Calculated properties

With GGA-PBEsol, we obtain for the (1 0 0) surface of chalcostibite CuSbS₂ (15.0 Å thick film) a surface energy of 0.48 J m⁻².